Simulation summary

| Crystal | System | Functional | Remark | Result |
|---|---|---|---|---|
| amorphous HfO₂ with 6.7×10¹⁴ OH/cm² | reaction [C4H9S]* + LaCp3 → C5H5* + [C4H9S]La(C5H5)2* (LaCp3 = tris(cyclopentadienyl)lanthanum) at a full inhibitor layer of butanethiol (bound by BuSH + OH* → C4H9S* + H2O; 3.3 per nm²), supercell area of 1.19 nm² | r2SCAN+rVV10 | not checked against measurements; an unconfirmed saddle; one patch of a glass that a learned potential made | transition-state energy referenced to the reactants at infinite separation 0.02 eV; barrier height measured from the adsorbed state 1.21 eV |
| bare W(110) surface | reaction C4H9S* → C4H9* + S* at a full inhibitor layer of butanethiol (bound by BuSH → C4H9S* + ½ H2; 6.1 per nm²), supercell area of 1.48 nm² | RPBE//r2SCAN+rVV10 | r2SCAN+rVV10 missed its lab check on layers' densities and losses; the products may lie far above their lowest places | energy change of reaction, with the products still adsorbed 0.21 eV |
| bare Cu(111) surface | reaction [C4H9S]* + Ta(NtBu)(NMe2)3 → NMe2* + [C4H9S]Ta(NtBu)(NMe2)2* (Ta(NtBu)(NMe2)3 = (tert-butylimido)tris(dimethylamido)tantalum) at a full inhibitor layer of butanethiol (bound by BuSH → C4H9S* + ½ H2; 6.1 per nm²), less one molecule per cell,, 1.48 nm² surface unit cell, gas-phase pressure of 10 Pa | transition-state theory on r2SCAN+rVV10 | not checked against measurements; a higher saddle may lie on the way; a surface atom is drawn up, over an unknown barrier; an inhibitor lifts off the surface, over an unknown barrier; an unconfirmed saddle; includes a rearrangement of the surface; the top may be a constrained point on the way into the layer; with estimated vibrations | log10 of the prefactor of the reaction from the adsorbed state in s⁻¹ at 250 °C 10.5; log10 of the rate constant from the adsorbed state in s⁻¹ at 250 °C -16.2 |
| clean (100) surface of TiN | reaction [C5H4N]* + Mo(CO)6 → [C5H4N]Mo(CO)5* + CO at a full inhibitor layer of pyridine (bound by pyridine → C5H4N* + ½ H2; 4.5 per nm²), supercell area of 1.78 nm² | optB88-vdW//r2SCAN+rVV10 | not checked against measurements; from a constrained structure, not a true saddle | transition-state energy referenced to the reactants at infinite separation 5.01 eV |
| bare Ru(0001) | tetrakis(dimethylamido)hafnium adsorbed on a full inhibitor layer of CF3C2H4SH (bound by CF3C2H4SH → C3H4SF3* + ½ H2; 5.7 per nm²), 1.57 nm² cell | optB88-vdW//r2SCAN+rVV10 | not checked against measurements | E_ads of the molecule (negative = bound) -0.73 eV |
| amorphous SiO₂ carrying chemisorbed O-Co(C₅H₅)* (from CoCp2 + O-H*, CpH eliminated), 4.1 OH per nm² | reaction Co(C5H5)* + H2 → CoH(C5H5)* + H* (with that H on an atom that held the fragment), 1.45 nm² surface unit cell, gas-phase pressure of 10 Pa | transition-state theory on ωB97M-V//r2SCAN+rVV10 | not checked against measurements; a spin crossing wasn't calculated; an unconfirmed saddle; one patch of a glass that a learned potential made; the precursor's own reaction is doubtful; the product can fall back, so it assumes a further step that takes 1 s; the slab has a lower form; with estimated vibrations | log10 of the net rate per site in s⁻¹ at 150 °C, ignoring competing reactions -21.7; log10 of the net rate per site in s⁻¹ at 250 °C, ignoring competing reactions -20.0; log10 of the net rate per site in s⁻¹ at 350 °C, ignoring competing reactions -18.8; log10 of the net rate per site in s⁻¹ at 450 °C, ignoring competing reactions -18.0 |
| hydroxylated monoclinic ZrO2(-111), with 4.5 bridging OH per nm², carrying the product of O-H* + MoO2Br2 → O-MoO2Br* + HBr | reaction MoO2Br* + H2 → (MoO2Br·H2)* (with its H-H bond parted), 1.33 nm² cell | rev-vdW-DF2//r2SCAN+rVV10 | not checked against measurements | barrier height measured from the adsorbed state 1.71 eV; transition-state energy referenced to the reactants at infinite separation 1.57 eV |
| NH₂/NH-terminated amorphous Si₃N₄ (4.3 NH₂/nm², 4.3 NH/nm²) | reaction N-H* + Hf(NMe2)4 → N-Hf(NMe2)3* + HNMe2 (Hf(NMe2)4 = tetrakis(dimethylamido)hafnium) at a full inhibitor layer of phenol (bound by phenol → C6H5O* + H*; 1.7 per nm²), less one molecule per cell,, supercell area of 1.16 nm² | optB88-vdW//r2SCAN+rVV10 | not checked against measurements; its edge-sharing tetrahedra may be unusually reactive; one patch of a glass that a learned potential made; the slab has a lower form | transition-state energy referenced to the reactants at infinite separation -0.91 eV; barrier height measured from the adsorbed state 0.41 eV; shift of the transition-state energy by the inhibitor, inhibited less uninhibited surface, each at its best site 0.03 eV; reaction energy before product desorption, relative to the separated reactants -1.50 eV; overall reaction energy, separated reactants to separated products -1.30 eV |